Computed values

HSE run on CaPdGa2Pb (I4mm) finished: bulk elastic modulus = 61 GPa